First-principles data

compound & method & remark & thermochemical threshold at 0 K [eV] \\
\hline
dissociative (e,2e) reaction of gas-phase ScOF leading to neutral ScF and the O⁺ ion & ωB97M-V//ωB97X-D3(BJ) & not checked against measurements; spin-contaminated & 20.36 \\
gas-phase DEA pathway of Se(CF3)2 with Se(CF3)⁻ as the ionic fragment and CF3 as the neutral fragment & r2SCAN-D4//ωB97X-D3(BJ) & not checked against measurements & -0.32 \\